First-principles data

## M23C6-type Mo2Cr21C6
DFT-r2SCAN results
dNN(Cr–C): 2.12 Å
shortest Cr–Cr bond length: 2.41 Å
dNN(Mo–Cr): 2.48 Å

## RbMgNpTe3 [No. 63]
r2SCAN+rVV10 results
magnetization: 0.21 T

## Sr3CaRhO6 [No. 167]
DFT-HSE06 results
magnitude of the largest Rh magnetic moment within atomic spheres: 0.59 μB

## Ti9ZnIn2 [No. 123]
DFT-r2SCAN results
total magnetic moment per atom: 1.09 μB per atom

## Ba2FeScO5 [No. 36]
r2SCAN+U results
electric field gradient Vzz at Fe: 6.12 ×10²¹ V/m²
η of the EFG at Fe: 0.22
electric field gradient Vzz at Sc: 3.95 ×10²¹ V/m²
η of the EFG at Sc: 0.04
unsigned quadrupole coupling constant (QCC) of Sc: 21.0 MHz
highest nuclear quadrupole resonance frequency of scandium: 4.50 MHz

## KTlF3 [No. 2]
DFT-r2SCAN results
atomic volume: 19.5 Å³ per atom

## Fr2Li3GaO4 [Ibam]
DFT-r2SCAN results
theoretical smallest valence-to-conduction band separation at the same k-point: 4.04 eV
theoretical band-gap energy (incl. SOC): 3.98 eV
theoretical SOC-corrected minimum direct gap: 3.98 eV

## Zr8Sn2C3N3 [P-3m1]
DFT-r2SCAN results
average Bader volume of Zr: 12.9 Å³
average Bader volume of Sn: 27.9 Å³
average Bader volume of C: 14.4 Å³
average Bader volume of N: 12.9 Å³